Computed values

SiO2(101) (α-cristobalite, 4.9 single silanols/nm²), band of the Hf-O stretch of OH bonded to Hf (the 3rd highest in wavenumber of 3 such; 2 modes per cell) at the reacting site before the step Hf-O-H* + ZrCl4 → Hf-O-ZrCl3* + HCl (earlier: HfCl4 binds at O-H and loses Cl as HCl, then H2O replaces the grafted group's Cl with OH, releasing HCl (three times)), 1.6 nm² cell | GGA-PBEsol (remark: not checked against measurements) | infrared intensity (per cell, field normal to the surface) 2.3 km/mol
Si(001)-(2×1):H surface (termination intact outside the sites involved), band of the bend of GeH bonded to two Si (mixed with the bend of H bonded to Ge and Si; the higher in wavenumber of 2 such; one mode per cell) at the reacting site after the step Cl* + H* → HCl(g) (with both atoms from the first of two neighbouring top atoms that aren't dimerised (SiH-Cl and GeH-H); each site atom also has an outer H), 2.4 nm² cell | rev-vdW-DF2 (remark: not checked against measurements; the product may have lower forms) | infrared intensity (per cell, field normal to the surface) 0.0 km/mol